| formula | space group | system | theory | remark | result |
|---|---|---|---|---|---|
| Sc3CoC4 | Immm | (100) surface, 8.5 Å film | LDA | doubtful: it includes the strain energy of another functional's geometry | surface energy 2.6 J/m2 |
| ordered Sn1.5Si1.5N4 | #6 | - | HSE06@PBE | - | computed widest gap near the Fermi level 2.840 eV; computed gap between filled and empty levels 2.840 eV |